Calculated properties

Compound, Symmetry, Method, Remark, Formation energy [eV per atom]
Y3GaAlN5, "R3m, No. 160", DFT-HSE06, -, -1.12
ordered MgS0.2Se0.8, "Immm, No. 71", LAK, doubtful: it includes the strain energy of another functional's geometry, -1.37
LaRuP, P63/mmc, DFT-PBEsol, -, -0.96
TaVGe2Si2, "C2/m, No. 12", SOGGA, -, -0.43
ordered Mg0.125Cd0.875S, "P3m1, No. 156", DFT-HSE06, doubtful: it includes the strain energy of another functional's geometry, -0.89
BaCl4, "P-1, No. 2", DFT-PBEsol, -, -1.61
GaAl6P2As5, "R3m, No. 160", PET-OMat-S (machine-learned potential), -, -0.49
YScZr, "P3m1, No. 156", SevenNet-l3i5 (machine-learned potential), -, 0.06
CaMg2Pt3, "P4/mmm, No. 123", RPA@r2SCAN, -, -0.81
PtZrSe3Te, "P3m1, No. 156", vdW-DF3-opt2, -, -0.75
TlLiCd3O4, "Cm, No. 8", DFT-HSE06, -, -1.04
Sc4AlGa3, Cm, DFT-PBEsol, -, -0.58
ordered In0.4Ga0.4Al0.2Sb, "I-4m2, No. 119", rev-vdW-DF2, -, -0.12
Cs2Rb4OTe2, "C2/m, No. 12", DFT-PBEsol, -, -1.03
YAu2Sn, I4/mmm, r2SCAN+SOC, -, -0.71
NaLiMgSe2, "I-4m2, No. 119", MACE-MPA-0+D3(BJ) (machine-learned potential), -, -1.18
ordered Sn0.5Ge0.5N, "I-42d, No. 122", PET-MAD-S 1.6 (machine-learned potential), -, 0.31
HfTaW2Si2, "Fmm2, No. 42", MACE-MPA-0 (machine-learned potential), -, -0.44
RuPt3, "Pmmm, No. 47", DFT (LDA), -, 0.01
Cu2MgSiO4, "C2/m, No. 12", DFT-PBEsol, -, -1.87
CdAlCl4, "P-1, No. 2", r2SCAN+rVV10, -, -1.58
Ba2LaFeO6, "Fm-3m, No. 225", DFT-HSE06, not the ground state, -2.40
La2CuAu, Amm2, PET-MAD-S 1.6 (machine-learned potential), -, -0.52
MgPbSSe, "P4/mmm, No. 123", MS-B86bl, -, -0.73